Simulation summary

We ran r2SCAN+rVV10 on LuOCl (R$\bar{3}$m) and found that its mean atomic volume is 18.3 Å³/atom.
When ZrMn (P4/mmm) is calculated with r²SCAN, the formation enthalpy is 0.00 eV atom⁻¹.
We ran DD-r2SCANH with spin-orbit coupling on LaP$_3$O$_9$ (C222$_1$) and found that its calculated band-gap energy is 9.77 eV.
When CsMnTe$_2$ (I$\bar{4}$m2) (compare: mixture) is calculated with PBE against the same mixture, the energy above the competing phase assemblage with the Perdew-Burke-Ernzerhof functional is 141 meV/atom.
When Ra$_2$BiTaO$_6$ (I4/mmm) is calculated with HSE06, the calculated smallest direct gap is 4.04 eV, the calculated density is 9.57 g/cm3 and the energy above the lowest-energy combination of other phases is 10 meV/atom.
When BaAg$_3$Al$_2$ (P6/mmm) is calculated with r²SCAN, the mean atomic volume is 21.9 Å³/atom.
When VCr (Cmmm) is calculated with r²SCAN, the net spin moment is 0.00 μB/atom.
When NdAsS (C2/m) is calculated with PBE (remark: 4f levels left out), the calculated band-gap energy is 0.00 eV.
When BaSrZnF$_6$ (I4mm) is calculated with r²SCAN, the net spin moment is 0.00 μB/atom.
We ran r2SCAN+rVV10 on ZnCr$_2$O$_2$Cl$_4$ (P2$_1$/c) and found that its formation enthalpy is -1.82 eV atom⁻¹.
When CsBi$_2$F$_7$ (C2/m) is calculated with r²SCAN, the formation enthalpy is -2.70 eV atom⁻¹.
When Bi2Zn3Te6 (P31m) is calculated with HSE06, the calculated band-gap energy is 1.68 eV.
We ran r²SCAN on Mg$_2$Al$_2$SbN$_5$ (P2$_1$) and found that its mean atomic volume is 12.1 Å³/atom.
When Li$_6$SmRh (P4mm) is calculated with the free ion's multiplets, the effective magnetic moment of the free f ion at 300 K is 1.6 Bohr magnetons.
We ran HSE06 on Lu$_2$Hf$_2$O$_7$ (P1) and found that its calculated band-gap energy is 5.75 eV.
When Sr$_2$NbO$_3$N (Aem2) is calculated with r2SCANh, the calculated smallest direct gap is 2.33 eV, the calculated density is 5.30 g/cm3 and the energy above the lowest-energy combination of other phases is -20 meV/atom.